Calculated properties

Within DFT (r2SCAN), LiTmSiO4 in Pnma is found to have a single-crystal elastic constant C44 of 45.9 GPa, a single-crystal elastic constant C55 of 55.0 GPa and a single-crystal elastic constant C66 of 58.3 GPa.